{"formula": "Ru3HfC", "sg": "Pm-3m, No. 221", "case": "neutral Hf_Ru center, 40 atoms per supercell, pure elements as reference", "xc": "SevenNet-l3i5 (machine-learned potential)", "E_form [eV]": 0.42}
{"formula": "Nb3Ca2O8", "sg": "C2/m, No. 12", "case": "neutral Vac_Ca center, 26 atoms per supercell, pure elements as reference", "xc": "AM05", "remark": "doubtful: it includes the strain energy of another functional's geometry", "E_form [eV]": 3.68}
{"formula": "Ba2Bi2Se5", "sg": "P-3m1", "case": "neutral Bi-on-Se antisite (next to 6 Ba), 36-atom cell, from the pure elements", "xc": "rVV10", "E_form [eV]": 3.64}
{"formula": "NaAcFeH6", "sg": "P3m1", "case": "neutral Na vacancy, 54-atom cell, from the pure elements", "xc": "PET-OMat-S (machine-learned potential)", "E_form [eV]": 0.94}